| Formula | Space group | System | Theory | Remark | Result |
|---|---|---|---|---|---|
| tetragonal ScCo₄Sn₂Ge₄ (001) surface | I4̄2m, #121 | 4.1 Å film | r2SCAN+rVV10 | - | DOS near E_F (about ±0.2 eV) 0.653 states/eV per atom |
| Nb2W4Mo3 | P-3m1 | (10-10) surface, 7.8 Å film | WC | - | DOS near E_F (about ±0.2 eV) 0.862 states/eV per atom |
| Nb2C | P-3m1 | (10-10) surface, 8.1 Å film | r²SCAN | - | DOS near E_F (about ±0.2 eV) 0.733 states/eV per atom |
| ScZrPtPd | - | (110) surface slab, about 9 Å thick, with Cu for the outermost Pd | r²SCAN | - | DOS near E_F (about ±0.2 eV) 0.802 states/eV per atom |
| rhombohedral La₂RuSi | R3m, #160 | - | MVS | - | DOS near E_F (about ±0.2 eV) 0.948 states/eV per atom; average v_F 2.273 10⁵ m/s |
| orthorhombic W₇Ag (100) surface | Cmmm, #65 | 4.7 Å film | HSE06 | - | DOS near E_F (about ±0.2 eV) 0.497 states/eV per atom |
| Rh3Co4 | R-3m | - | LDA | - | DOS near E_F (about ±0.2 eV) 1.551 states/eV per atom; spin polarisation near the Fermi level -12.98 %; highest spin magnetic moment among all atomic sites 1.666 Bohr magnetons |
| hexagonal Y₃IrAu₂In₃ (101̄0) surface | P6̄2m, #189 | 6.6 Å film | vdW-DF-C09 | - | DOS near E_F (about ±0.2 eV) 0.895 states/eV per atom |
| trigonal HgBi₂ (0001) surface | P3̄m1, #164 | 10.7 Å film | v2-sregTM | - | DOS near E_F (about ±0.2 eV) 0.909 states/eV per atom |
| tetragonal IrCoNi₂Al₄ (100) surface | I4mm, #107 | 4.0 Å film | r²SCAN | - | DOS near E_F (about ±0.2 eV) 0.696 states/eV per atom |
| orthorhombic Ag₂Cu₇ (110) surface | Immm, #71 | 6.3 Å film | r2SCAN+SOC | doubtful | DOS near E_F (about ±0.2 eV) 0.301 states/eV per atom |
| trigonal PdNiIn₃ (112̄0) surface | P3̄m1, #164 | 4.4 Å film | HSE12s | doubtful | DOS near E_F (about ±0.2 eV) 0.397 states/eV per atom |